DFT results

Calculations on AuCuSn₈ (C222) with DFT-PBEsol (remark: doubtful: the k-mesh, or the interpolation on it, may be too coarse) yield an average volume per atom of 24.1 Å³/atom.
With DFT (LDA), we obtain for ordered ScGa₀.₅Al₀.₅O₃ (P6̄m2) (P = 16 GPa) an average volume per atom of 9.7 Å³/atom.